{"formula": "theta-Al2O3", "sg": "C2/m", "case": "Hf on Al's site next to a vacancy of Al, in the lowest form on its migration path", "xc": "HSE06", "remark": "a rival form or path lies close; not checked against measurements", "Ω_rel for q = -2 with EF at the valence-band maximum [Å3]": 11.0, "relaxation volume ΔV_rel of the -2 charge state, Fermi energy at the conduction band edge [Å3]": -3.6}
{"formula": "4H-SiC", "sg": "P63mc", "case": "Ga on Si's site next to Sc on Si's site, in its lowest form at each charge", "xc": "HSEsol", "remark": "not checked against measurements", "Ω_rel for q = -1 with EF at the valence-band maximum [Å3]": 13.0, "relaxation volume ΔV_rel of the -1 charge state, Fermi energy at the conduction band edge [Å3]": 12.6, "strain derivative of the defect formation energy, dE_f/dε, for biaxial tension in the (001) plane, q = -1, EF at the VBM [meV/%]": -387, "dE_f/dε for uniaxial stress ∥ [100] (ε > 0 in tension, q = -1, EF = E_VBM, min. over orientations) [meV/%]": -159, "upper limit over orientations of the formation energy vs. tensile strain slope, uniaxial stress along [100], charge -1, Fermi energy at the valence band edge [meV/%]": -149}